crystal & case & theory & remark & ²⁷Al isotropic hyperfine coupling constant [MHz] & b(²⁷Al) = (A∥ − A_iso)/2 [MHz] \\
\hline
AlN & P dopant on an Al site, charge -1, spin 1/2, about Cs symmetry, nucleus: Al with 4 N at 1.88 to 1.90 Å, 5.03 Å from the atom with the most spin, mean of 2 alike & HSE06 & this charge is never the stable one; the isotropic part lacks core polarization & 9.65 & 0.66 \\
alpha-Al2O3 & interstitial O, charge +1, spin 1/2, about C1 symmetry, nucleus: Al with 6 O at 1.81 to 1.98 Å, 2.44 Å from the atom with the most spin & HSE06 & the isotropic part lacks core polarization & 5.07 & 1.62 \\